Computed values

Crystal & Space group & Functional & Volume [Å³/atom] \\
\hline
AsTeSe & C2/m & r2SCAN & 29.9 \\